Calculated properties

Mg2Ca6CN (P4/mmm, #123) / HSE / calculated band gap 0.00 eV
NiCuRb2Cl6 (P-3m1, #164), (0001) biaxial strain, ε = +2% / r²SCAN / unit-cell edge length a 7.099 Å / c-axis length 5.873 Å / density 3.277 g/cc / average distance from each atom to its closest neighbor 2.639 Å / smallest first-neighbour distance of chlorine 2.408 Å / d_max from Cl to its first coordination shell 2.430 Å
CH8N4O4S (P-1, #2), under 2 GPa / r2SCAN+rVV10 / average electron effective mass 4.01 m_0
Cr6Fe7 (R-3m, #166), (0001) biaxial strain, ε = +2% / rMS-RPBEl (remark: doubtful) / DOS within ~0.4 eV of E_F 1.010 states/eV per atom / spin polarisation near the Fermi level -11.50 % / highest spin moment of any atom 2.630 Bohr magnetons